{"formula": "Cd(0001) on B-ended NbB2(0001) (aluminium diboride structure)", "xc": "r²SCAN+rVV10", "ideal work of separation [J/m^2]": 1.80, "angle of contact [deg]": 0, "vertical distance across the interface [Å]": 2.33}
{"formula": "vertical WSTe/W0.5Mo0.5Se2 heterostructure of monolayers", "xc": "r²SCAN+rVV10", "adhesion energy [meV Å⁻²]": 18.31, "d_interlayer [Å]": 3.744, "interfacial dipole step ΔV [eV]": -0.119}
{"formula": "NbP (103) grown on In2Si2O7 (110)", "xc": "r²SCAN+rVV10", "minimum distance across the interface d_min [Å]": 2.17, "interface dipole barrier [eV]": 0.21}
{"formula": "WO3 (001) grown on SrBi2Ta2O9 (100)", "xc": "r²SCAN+rVV10", "minimum distance across the interface d_min [Å]": 1.95}
{"formula": "ErAs contact on 6H-SiC (0001)", "xc": "r²SCAN", "γ_int [J/m^2]": 2.03}
{"formula": "Sn(100) on BaWO4(001) (scheelite structure)", "xc": "r²SCAN+rVV10 with HSE06 band edges", "n-type SBH [eV]": 2.39}
{"formula": "HfMo2 contact on GaN (0001)", "xc": "r²SCAN with HSE06 band edges", "remark": "this method failed its lab check", "n-type SBH [eV]": 2.19, "p-type SBH [eV]": 0.96}
{"formula": "Au3In on AlGaN2(0001)", "xc": "r²SCAN", "γ_int [J/m^2]": 1.29}
{"formula": "InGaP2 (112) [zincblende (110)] with an AlInAs2 (112) [zincblende (110)] overlayer, fit 2", "xc": "HSE06", "remark": "not checked against measurements", "valence band offset of AlInAs2 with respect to InGaP2 [eV]": 0.29, "conduction band offset of AlInAs2 with respect to InGaP2 [eV]": -0.09}
{"formula": "Hf5Ga3 on SiGe(110)", "xc": "r²SCAN", "γ_int [J/m^2]": 0.53}
{"formula": "amorphous B0.6Hf0.4O1.7 on 4H-SiC", "xc": "r²SCAN", "remark": "a learned potential made the glass", "mass density of the insulator [g/cm3]": 4.866, "electronic dielectric constant of the gate insulator": 2.815}
{"formula": "TaSi2 (0001)/AgLaOS (102) stack", "xc": "r²SCAN+rVV10 with HSE06 band edges", "remark": "this method failed a lab check: a barrier's change between two metals on one substrate", "n-type SBH [eV]": 0.72, "p-type SBH [eV]": 1.67}
{"formula": "crystalline Zr3AlN4 on a-HfO2", "xc": "r²SCAN", "remark": "a learned potential made the glass", "vacuum WF of the gate electrode with the dielectric removed [eV]": 4.619, "unrelaxed work of adhesion [J/m^2]": 2.123}
{"formula": "Sc4C3 (100) with a SbI3 (10-11) overlayer", "xc": "r²SCAN+rVV10 with HSE06 band edges", "valence band offset of SbI3 with respect to Sc4C3 [eV]": -2.00, "conduction band offset of SbI3 with respect to Sc4C3 [eV]": -0.78}
{"formula": "As2Te3 (100) grown on SnF4 (001)", "xc": "r²SCAN+rVV10", "ideal work of separation [J/m^2]": 0.22, "minimum distance across the interface d_min [Å]": 3.06, "interface dipole barrier [eV]": -2.12}
{"formula": "Ti2AlC (0001) grown on AlGa3N4 (010) [wurtzite (11-20)]", "xc": "r²SCAN+rVV10", "minimum distance across the interface d_min [Å]": 1.94, "interface dipole barrier [eV]": 0.83}